InB3N2As2 in Pmm2, No. 25
functional: DFT (LDA)
calculated smallest direct gap: 0.299 eV

Ta2CoZn in P4/mmm
functional: DFT-PBEsol
elastic Debye temperature: 328.2 K